Computed values

Crystal & Symmetry & System & Functional & Result \\
\hline
ordered Mg₀.₂Zn₀.₈O & #8 & V_Zn⁰ (site 3 of 4), 30-atom simulation cell & r²SCAN & total spin moment m_s of the cell 2 μ_B; maximum spin magnetic moment on a single atom 0.269 μ_B \\
ordered Ta₀.₅Nb₀.₅P & #7 & Te_P (site 2 of 2), substitution level 1/16 & r²SCAN & cell parameter a 4.747 angstrom; b 4.749 angstrom; length of lattice vector c 6.209 angstrom; ⟨d⟩ from the doped site to its 6 NNs 2.675 angstrom; per-atom volume change ΔV/V_0 2.064 % \\